DFT results

r2SCAN+rVV10 gives (cyclopentadienyl)tris(dimethylamido)hafnium adsorbed on a full inhibitor layer of octylphosphonic acid (bound by OctPO3H2 → PC8H18O3* + ½ H2; 5.7 per nm²), less one molecule per cell, on bare Ru(0001) surface (A = 1.57 nm² per cell) (remark: not checked against measurements; the reference layer relaxed to a lower form) a molecular ΔE_ads (negative for binding) of -0.74 eV.
HSE06-D3(BJ)//r2SCAN+rVV10 predicts that the reaction N-H* + Ru(EtCp)2 → N-Ru(EtCp)* + EtCpH (Ru(EtCp)2 = bis(ethylcyclopentadienyl)ruthenium) on (0001) surface of β-Si3N4 bearing 6.0 Si-H bonds and 6.0 NH groups per square nanometer (A = 1.50 nm² per cell) (remark: not checked against measurements; the gaseous product is hardly bound there) has a ΔE_rxn (separated reactants → adsorbed products) of 1.99 eV.
optB88-vdW//r2SCAN+rVV10 predicts that the reaction [C4H9S]* + MoCl5 → Cl* + [C4H9S]MoCl4 at a full inhibitor layer of butanethiol (bound by BuSH + F* → C4H9S* + HF; 4.2 per nm²) on amorphous HfO2 bearing 6.7 fluorine atoms per square nanometer (A = 1.19 nm² per cell) (remark: not checked against measurements; one patch of a glass that a learned potential made; the slab has a lower form) has a ΔE_rxn (separated reactants → adsorbed products) of -1.38 eV and a ΔE_rxn (separated reactants → separated products) of -0.50 eV.
transition-state theory on rev-vdW-DF2//r2SCAN+rVV10 gives bis(ethylcyclopentadienyl)ruthenium adsorbed on a full inhibitor layer of benzoic acid (bound by PhCOOH + OH* → C7H5O2* + H2O; 3.4 per nm²) on OH-terminated amorphous SiO2 (4.1 OH nm⁻²) (supercell area 1.45 nm², p_gas = 10 Pa) (remark: not checked against measurements; one patch of a glass that a learned potential made; the slab has a lower form; with estimated vibrations) a lg θeq for molecular adsorption at 250 °C, with no reactions considered of -8.5.
RPBE//r2SCAN+rVV10 predicts that the reaction MoO2Cl2 → MoO2Cl* + Cl* on bare NiSi(010), in the setting Pnma, whose b is the shortest axis (1.13 nm² cell) (remark: r2SCAN+rVV10 missed its lab check on barriers; a higher saddle may lie on the way; its electronic state is in doubt; the path was followed in a higher electronic state; the saddle may be that of another motion; the slab has a lower form) has an ETS relative to the separated reactants of -0.50 eV.
RPBE//r2SCAN+rVV10 gives Mo(CO)6 adsorbed on bare (100) face of TiN (A = 1.16 nm² per cell) (remark: not checked against measurements) a molecular ΔE_ads (negative for binding) of 0.80 eV.
transition-state theory on optB88-vdW//r2SCAN+rVV10 predicts that the reaction Ru(dmbd)(CO)3 → C9H9O3Ru* + H* (by C-H scission, on the surface's metal atoms; Ru(dmbd)(CO)3 = tricarbonyl(2,3-dimethylbutadiene)ruthenium) on Mo(110)-(2×1)-O (0.5 ML, threefold hollow sites) (supercell area 1.12 nm², p_gas = 10 Pa) (remark: r2SCAN+rVV10 missed its lab check on sticking probabilities) has a log10 of the rate constant of the reverse reaction in s⁻¹ at 250 °C of 9.1 and a log10 of the reactive sticking coefficient at 250 °C of -5.2.
transition-state theory on rev-vdW-DF2//r2SCAN+rVV10 predicts that the reaction Ru(EtCp)2 → C14H17Ru* + H* (by C-H scission; Ru(EtCp)2 = bis(ethylcyclopentadienyl)ruthenium) at a full inhibitor layer of bis(dimethylamino)dimethylsilane (bound by SiMe2(NMe2)2 + H* → SiC4H12N* + C2H7N; 2.0 per nm²), less one molecule per cell, on amorphous MoO3, OH coverage 4.1 nm⁻² (native MoOx model) (supercell area 1.46 nm², p_gas = 10 Pa) (remark: not checked against measurements; from a constrained structure, not a true saddle; one patch of a glass that a learned potential made; the adsorbed precursor is ionized, so this holds only at about one per cell; with estimated vibrations) has an Arrhenius parameter Ea for the rate constant from the adsorbed state at 250 °C of 1.38 eV, a log10(k/s⁻¹) from the adsorbed state at 250 °C of 0.3 and a log10 of forward reaction events per site per second at 250 °C, disregarding the reverse reaction of -6.6.
transition-state theory on optB88-vdW//r2SCAN+rVV10 predicts that the reaction C2F3O2* + H2O → CF3COOH + OH* at a full inhibitor layer of CF3COOH (bound by CF3COOH → C2O2F3* + ½ H2; 6.1 per nm²) on bare Cu(111) surface (supercell area 1.48 nm², p_gas = 10 Pa) (remark: r2SCAN+rVV10 missed its lab check on layers' densities and losses) has a log10 of the rate constant of the reverse reaction in s⁻¹ at 250 °C of 10.7, a kB T² d ln k_des/dT for the gaseous product at 250 °C of 0.90 eV, a 250 °C desorption rate constant of the gaseous product, as log10(k/s⁻¹) of 10.2 and a log10 of the reactive sticking coefficient at 250 °C of -4.6.
transition-state theory on rev-vdW-DF2//r2SCAN+rVV10 predicts that the reaction O-[C6H11]* + MoO2Cl2 → O-MoOCl2(O[C6H11])* at a full inhibitor layer of 3-hexyne (bound by hexyne + H* → C6H11*; 2.8 per nm²) on native cobalt oxide, modelled as wurtzite CoO(0001) with 5.7 bridging OH/nm² (supercell area 1.40 nm², p_gas = 10 Pa) (remark: not checked against measurements; an unconfirmed saddle; its electronic state is in doubt; the product can fall back, so it assumes a further step that takes 1 s; this method nearly closes the oxide's gap; with estimated vibrations) has a log10 of the net rate per site in s⁻¹ at 250 °C, ignoring competing reactions of -12.8, a log10 of the net rate per site in s⁻¹ at 400 °C, ignoring competing reactions of -12.9 and a log10 of the net rate per site in s⁻¹ at 550 °C, ignoring competing reactions of -12.9.
r2SCAN+rVV10 gives the reaction [C6H5N]H* + Hf(NEtMe)4 → [C6H5N]Hf(NEtMe)3* + HNEtMe (Hf(NEtMe)4 = tetrakis(ethylmethylamido)hafnium) at a full inhibitor layer of aniline (bound by aniline → C6H6N* + ½ H2; 2.7 per nm²) on bare W(110) (1.48 nm² cell) a shorter of the two reacting H-N distances at the TS of 1.23 Å, a TS H···N distance, longer reacting contact of 1.43 Å, a shorter of the two reacting Hf-N distances at the TS of 2.21 Å and a TS Hf···N distance, longer reacting contact of 4.23 Å.
r2SCAN+rVV10 predicts that the reaction Mo(NtBu)2(NMe2)* + H2 → MoH(NtBu)(NHtBu)(NMe2)* on Cu2O(100) with 5.6 bridging OH per nm² (a model of copper's native oxide), carrying the product of O-H* + Mo(NtBu)2(NMe2)2 → O-Mo(NtBu)2(NMe2)* + HNMe2 (A = 1.43 nm² per cell) (remark: not checked against measurements) has a ΔE_rxn (separated reactants → adsorbed products) of 0.17 eV.